First-principles data

Formula, Space group, Method, Result
Cd₂OS, P3m1, DFT-r2SCAN, "electrons per atom (filled shells, Cd 4d) 9.9; band centre from the Fermi level (filled shells, Cd 4d) -7.61 eV; electrons per atom (filled shells, O 2p) 5.3; band centre from the Fermi level (filled shells, O 2p) -2.52 eV; electrons per atom (filled shells, S 3p) 5.2; band centre from the Fermi level (filled shells, S 3p) -2.21 eV"
HoCd, Pm-3m, DFT-r2SCAN, "electrons per atom (filled shells, Ho 5d) 2.5; band centre from the Fermi level (filled shells, Ho 5d) -1.72 eV; electrons per atom (filled shells, Cd 4d) 9.9; band centre from the Fermi level (filled shells, Cd 4d) -8.98 eV"
Tl3UPu2Te6, C2/m, r²SCAN+rVV10, "electrons per atom (filled shells, Tl 6s) 1.9; band centre from the valence band top (filled shells, Tl 6s) -5.21 eV; electrons per atom (filled shells, Tl 6p) 1.0; electrons per atom (filled shells, U 6d) 2.1; electrons per atom (filled shells, U 5f) 3.1; band centre from the valence band top (filled shells, U 5f) -0.30 eV"
Y₂Te₃, R3̄, r²SCAN+rVV10, "electrons per atom (filled shells, Y 4d) 1.8; electrons per atom (filled shells, Te 5s) 1.7; band centre from the valence band top (filled shells, Te 5s) -10.41 eV; electrons per atom (filled shells, Te 5p) 4.6; band centre from the valence band top (filled shells, Te 5p) -1.97 eV"
FrCoS₂, Immm, r²SCAN+rVV10, "electrons per atom (filled shells, Co 3d) 7.4; band centre from the Fermi level (filled shells, Co 3d) -3.13 eV; electrons per atom (filled shells, S 3p) 4.8; band centre from the Fermi level (filled shells, S 3p) -2.92 eV"
GeSbSe2I, C2/m, r²SCAN+rVV10, "electrons per atom (filled shells, Ge 4s) 1.9; band centre from the valence band top (filled shells, Ge 4s) -7.05 eV; electrons per atom (filled shells, Ge 4p) 1.9; electrons per atom (filled shells, Sb 5s) 1.9; band centre from the valence band top (filled shells, Sb 5s) -9.03 eV; electrons per atom (filled shells, Sb 5p) 2.5"
SrAg2Zn3, P6/mmm, DFT-r2SCAN, "electrons per atom (filled shells, Ag 4d) 9.9; band centre from the Fermi level (filled shells, Ag 4d) -5.29 eV; electrons per atom (filled shells, Zn 3d) 10; band centre from the Fermi level (filled shells, Zn 3d) -7.53 eV"
Cs₂TlTaO₄, Imm2, DFT-r2SCAN, "electrons per atom (filled shells, Cs 5p) 5.9; band centre from the valence band top (filled shells, Cs 5p) -6.88 eV; electrons per atom (filled shells, Tl 6s) 1.7; band centre from the valence band top (filled shells, Tl 6s) -3.09 eV; electrons per atom (filled shells, Tl 6p) 0.8; band centre from the valence band top (filled shells, Tl 6p) -2.19 eV"
MnCoZn₄, C2/m, DFT-r2SCAN, "electrons per atom (filled shells, Mn 3d) 5.8; band centre from the Fermi level (filled shells, Mn 3d) -3.10 eV; electrons per atom (filled shells, Co 3d) 8.0; band centre from the Fermi level (filled shells, Co 3d) -2.11 eV; electrons per atom (filled shells, Zn 3d) 10; band centre from the Fermi level (filled shells, Zn 3d) -7.81 eV"
C5H9N2O8Yb, C2221, r²SCAN+rVV10, "electrons per atom (filled shells, Yb 4f) 13; band centre from the valence band top (filled shells, Yb 4f) -1.15 eV; electrons per atom (filled shells, C 2p) 2.0; band centre from the valence band top (filled shells, C 2p) -5.84 eV; electrons per atom (filled shells, O 2p) 4.7; band centre from the valence band top (filled shells, O 2p) -2.95 eV"
La2NiZn, P21/m, DFT-r2SCAN, "electrons per atom (filled shells, La 5d) 2.5; band centre from the Fermi level (filled shells, La 5d) -1.60 eV; electrons per atom (filled shells, La 4f) 0.2; band centre from the Fermi level (filled shells, La 4f) -1.33 eV; electrons per atom (filled shells, Ni 3d) 8.8; band centre from the Fermi level (filled shells, Ni 3d) -1.92 eV"
RbLi₂As, Pmmn, r²SCAN+rVV10, "electrons per atom (filled shells, Rb 4p) 6.0; band centre from the valence band top (filled shells, Rb 4p) -12.14 eV; electrons per atom (filled shells, As 4s) 1.7; band centre from the valence band top (filled shells, As 4s) -9.27 eV; electrons per atom (filled shells, As 4p) 4.9; band centre from the valence band top (filled shells, As 4p) -1.19 eV"
Ti₂Mn₂RhIrAl₂, P4̄m2, DFT-r2SCAN, "electrons per atom (filled shells, Ti 3d) 2.9; band centre from the Fermi level (filled shells, Ti 3d) -2.62 eV; electrons per atom (filled shells, Mn 3d) 5.9; band centre from the Fermi level (filled shells, Mn 3d) -2.29 eV; electrons per atom (filled shells, Rh 4d) 8.4; band centre from the Fermi level (filled shells, Rh 4d) -3.45 eV"
Rb2TcCl6, Fm-3m, r²SCAN+rVV10, "electrons per atom (filled shells, Rb 4p) 6.0; band centre from the valence band top (filled shells, Rb 4p) -9.02 eV; electrons per atom (filled shells, Tc 4d) 5.1; band centre from the valence band top (filled shells, Tc 4d) -2.84 eV; electrons per atom (filled shells, Cl 3p) 5.5; band centre from the valence band top (filled shells, Cl 3p) -2.09 eV"
Sr₂PtGa₃, P6₃/mmc, DFT-r2SCAN, "electrons per atom (filled shells, Pt 5d) 9.0; band centre from the Fermi level (filled shells, Pt 5d) -3.48 eV; electrons per atom (filled shells, Ga 4s) 1.3; band centre from the Fermi level (filled shells, Ga 4s) -6.19 eV; electrons per atom (filled shells, Ga 4p) 2.5; band centre from the Fermi level (filled shells, Ga 4p) -2.65 eV"
ScGaS₂, P6₃/mmc, DFT-r2SCAN, "electrons per atom (filled shells, Sc 3d) 1.6; electrons per atom (filled shells, Ga 4s) 1.8; band centre from the valence band top (filled shells, Ga 4s) -4.46 eV; electrons per atom (filled shells, Ga 4p) 1.0; electrons per atom (filled shells, S 3p) 4.7; band centre from the valence band top (filled shells, S 3p) -3.72 eV"
Cu₃Fe₄V₆O₂₄, P1̄, r²SCAN+U, "electrons per atom (filled shells, Cu 3d) 9.1; band centre from the valence band top (filled shells, Cu 3d) -3.29 eV; electrons per atom (filled shells, Fe 3d) 5.6; band centre from the valence band top (filled shells, Fe 3d) -5.74 eV; electrons per atom (filled shells, V 3d) 2.9; band centre from the valence band top (filled shells, V 3d) -3.36 eV"
C₁₆H₁₆, P2₁/c, r²SCAN+rVV10, "electrons per atom (filled shells, C 2p) 3.1; band centre from the valence band top (filled shells, C 2p) -5.74 eV; electrons per atom (filled shells, H 1s) 0.7; band centre from the valence band top (filled shells, H 1s) -5.86 eV"
Ti₈Mo₂Mn, C2/m, DFT-r2SCAN, "electrons per atom (filled shells, Ti 3d) 2.9; band centre from the Fermi level (filled shells, Ti 3d) -1.26 eV; electrons per atom (filled shells, Mo 4d) 5.6; band centre from the Fermi level (filled shells, Mo 4d) -1.68 eV; electrons per atom (filled shells, Mn 3d) 5.5; band centre from the Fermi level (filled shells, Mn 3d) -2.97 eV"
Sc₃Mg₃Pd₂Au, P6̄2m, DFT-r2SCAN, "electrons per atom (filled shells, Sc 3d) 1.8; band centre from the Fermi level (filled shells, Sc 3d) -1.77 eV; electrons per atom (filled shells, Pd 4d) 9.4; band centre from the Fermi level (filled shells, Pd 4d) -3.53 eV; electrons per atom (filled shells, Au 5d) 9.7; band centre from the Fermi level (filled shells, Au 5d) -5.59 eV"
MnPdAsO6, C2/c, r²SCAN+U, "electrons per atom (filled shells, Mn 3d) 4.9; band centre from the valence band top (filled shells, Mn 3d) -3.89 eV; electrons per atom (filled shells, Pd 4d) 7.8; band centre from the valence band top (filled shells, Pd 4d) -4.19 eV; electrons per atom (filled shells, As 4s) 0.7; band centre from the valence band top (filled shells, As 4s) -9.85 eV"
SrPdSn, C2/m, DFT-r2SCAN, "electrons per atom (filled shells, Pd 4d) 9.5; band centre from the Fermi level (filled shells, Pd 4d) -3.29 eV; electrons per atom (filled shells, Sn 5s) 1.6; band centre from the Fermi level (filled shells, Sn 5s) -7.43 eV; electrons per atom (filled shells, Sn 5p) 3.2; band centre from the Fermi level (filled shells, Sn 5p) -2.43 eV"
Y₃Ir₂In₃, P6̄2m, DFT-r2SCAN, "electrons per atom (filled shells, Y 4d) 2.1; band centre from the Fermi level (filled shells, Y 4d) -2.42 eV; electrons per atom (filled shells, Ir 5d) 8.2; band centre from the Fermi level (filled shells, Ir 5d) -2.24 eV; electrons per atom (filled shells, In 5s) 1.1; band centre from the Fermi level (filled shells, In 5s) -5.76 eV"
La₂NiGe₃, Fmmm, DFT-r2SCAN, "electrons per atom (filled shells, La 5d) 2.1; band centre from the Fermi level (filled shells, La 5d) -2.30 eV; electrons per atom (filled shells, La 4f) 0.2; band centre from the Fermi level (filled shells, La 4f) -1.71 eV; electrons per atom (filled shells, Ni 3d) 8.9; band centre from the Fermi level (filled shells, Ni 3d) -1.79 eV"
LuCu₆O₈, Fm3̄m, DFT-r2SCAN, "electrons per atom (filled shells, O 2p) 5.1; band centre from the Fermi level (filled shells, O 2p) -4.15 eV"
Y₃Ga₄Al₄, Immm, DFT-r2SCAN, "electrons per atom (filled shells, Al 3p) 2.1; band centre from the Fermi level (filled shells, Al 3p) -3.82 eV"
C₁₁H₁₅ClN₂O₂, P2₁/m, r²SCAN+rVV10, "electrons per atom (filled shells, N 2p) 2.8; band centre from the valence band top (filled shells, N 2p) -6.66 eV; electrons per atom (filled shells, Cl 3p) 5.1; band centre from the valence band top (filled shells, Cl 3p) -3.61 eV"
Cu₂Fe₂Ge₄O₁₃, P2₁/m, r²SCAN+U, "electrons per atom (filled shells, Ge 4p) 1.0; band centre from the valence band top (filled shells, Ge 4p) -4.44 eV; electrons per atom (filled shells, O 2p) 5.1; band centre from the valence band top (filled shells, O 2p) -2.80 eV"
C₁₀H₁₄CoN₈O₂, C2/m, r²SCAN+rVV10, "electrons per atom (filled shells, N 2p) 3.3; band centre from the valence band top (filled shells, N 2p) -4.64 eV; electrons per atom (filled shells, H 1s) 0.6; band centre from the valence band top (filled shells, H 1s) -6.41 eV"
LaPt₃Au₂, P6/mmm, DFT-r2SCAN, "electrons per atom (filled shells, La 5d) 1.9; band centre from the Fermi level (filled shells, La 5d) -3.68 eV; electrons per atom (filled shells, La 4f) 0.2; band centre from the Fermi level (filled shells, La 4f) -2.61 eV; electrons per atom (filled shells, Pt 5d) 9.1; band centre from the Fermi level (filled shells, Pt 5d) -3.03 eV"
HfCuAs₂, P4/nmm, DFT-r2SCAN, "electrons per atom (filled shells, As 4p) 3.7; band centre from the Fermi level (filled shells, As 4p) -4.74 eV"
ScZrGe₂, Amm2, DFT-r2SCAN, "electrons per atom (filled shells, Sc 3d) 2.0; band centre from the Fermi level (filled shells, Sc 3d) -1.93 eV; electrons per atom (filled shells, Zr 4d) 3.2; band centre from the Fermi level (filled shells, Zr 4d) -2.25 eV; electrons per atom (filled shells, Ge 4s) 1.3; band centre from the Fermi level (filled shells, Ge 4s) -9.21 eV"